First-principles data

## α-cristobalite SiO2(101) slab bearing 4.9 single silanols (≡Si-OH) per square nanometer of surface, gain peak (mostly the O-H stretch of hydrogen-bonded OH bonded to Si) in the infrared difference spectrum (after less before, reacting groups only, field normal to the surface, 20 cm-1 line width) of the step O-HfCl3* + NH3 → O-HfCl2(NH2)* + HCl (earlier: HfCl4 binds at O-H and loses Cl as HCl), slab model with a cell area of 1.6 nm²
r²SCAN+rVV10 results
remark: not checked against measurements; the product may have lower forms
integrated absorption intensity A gained per cell, as for one IR line of equal height: 310 km/mol